formula; symmetry; system; theory; remark; result
Sc2ZrTe4; C2/m, #12; -; r2SCAN+rVV10; -; E_form -1.30 eV atom⁻¹
K5NbO5; Pbcm; -; Boltzmann equation in r2SCAN; -; "off-diagonal share of the lattice thermal conductivity at 300 K from r2SCAN Boltzmann transport 41.58 %; κ_L,max/κ_L,min at 300 K (r2SCAN, BTE) 1.23; κ_lat along the lowest-conductivity axis (T = 300 K, BTE, r²SCAN) 0.91 W/m·K; mode-averaged phonon linewidth normalized by frequency at 300 K with the r2SCAN meta-GGA 5.3 %; orientationally averaged κ_lat at 300 K from r2SCAN 1.01 W/m·K"
Ag2HgGeTe2Se2; C2, #5; -; r²SCAN; without spin-orbit coupling; computed band gap E_g 0.09 eV
Hf3As2(013) slab; Pnma, #62; -; r²SCAN; -; WF 3.74 eV
beta-Mg3As2; P-3m1; -; r2SCAN, from the elastic constants; -; "polycrystalline longitudinal sound velocity 5.14 km s⁻¹; S-wave velocity V_S of the polycrystalline aggregate 2.74 km s⁻¹; elastic Debye temperature 321 K"
La2Ti2O7 (lanthanum dititanate); Cmc21, #36; -; an independent-particle absorption spectrum (r2SCAN, shifted to HSE06's gap); -; "computed absorption onset relative to the band gap 0.19 eV; double refraction for 589 nm light 0.031; index of refraction n for 589 nm light 2.22"
ordered ZnTe0.5Se0.5; R3m, #160; -; r2SCAN+rVV10; -; "r2SCAN phonon thermal conductivity in the a direction at 300 K from Boltzmann transport theory 12.27 W/m·K; κ_lat,b (300 K, BTE, r2SCAN) 12.27 W/m·K; r2SCAN BTE lattice thermal conductivity along c at 300 K 11.51 W/m·K; phonon MFP at 50% of cumulative κ_L at 300 K from the Boltzmann transport equation with r2SCAN 99.3 nm; direction-averaged phonon thermal conductivity of the isotopically pure crystal at 300 K from the Boltzmann transport equation with r2SCAN 12.54 W/m·K; fractional four-phonon contribution to the inverse lifetime of heat-carrying phonons at 300 K from Boltzmann transport theory at the r2SCAN level 18.0 %"
Zn2SiSe4; I-42m; -; DD-r2SCANH with spin-orbit coupling; -; DD-r²SCANH direct–fundamental gap difference E_g,dir − E_g 0.02 eV
Y3ScO6; Ia-3, #206; -; HSE06; -; "computed E_g^dir 5.40 eV; computed band gap with SOC 5.39 eV; crystal density 4.81 g/cm3; ΔE vs. competing phases 28 meV per atom"
Zn2GaO2N; Cmc21, #36; -; r2SCAN's bands fitted to HSE06's (with spin-orbit coupling); -; E_g used (HSE06+SOC) 2.61 eV
shandite-type Rh3In2S2; -; -; anisotropic Eliashberg theory in PBEsol; -; T_c obtained by solving the anisotropic Eliashberg equations 0.7 K
Fe2Co2Al7; I4/mmm, #139; -; r²SCAN; -; "ratio of the two largest principal plasma energies (smaller/larger) 1; flat-surface absorptance averaged over the solar spectrum 52 %; daylight transmittance at a film thickness of 10 nm 19 %; quasi-static Q_LSPR (−ε_1/ε_2) at 300 nm 0.00; spectral reflectance at 300 nm 50 %; reflectivity difference ΔR between polarisations at λ = 300 nm 7 points"
HfSe5; Cmcm, #63; -; vdW-DF3-opt2; -; "crystal density 6.18 g/cm3; ΔE vs. competing phases 16 meV per atom; DOS(E_F) 0.00 per eV per atom"
Mn3Ru; Cmcm; -; r²SCAN; -; "largest local moment 3.65 μ_B; net magnetization 0.82 T; abs(P(E_F)) 20 %; energy gain of the FM state over the most stable alternative spin configuration -375 meV per magnetic atom"
Na2MnSnS4; P2/m, #10; element: Mn; r2SCAN+U+V (U and V by linear response); -; largest magnetic moment on any atom calculated with r2SCAN+U+V 4.54 μ_B
LiSc3Rh4; R-3m, #166; -; isotropic Eliashberg theory in r2SCAN; -; isotropic Migdal–Eliashberg critical temperature 0.0 K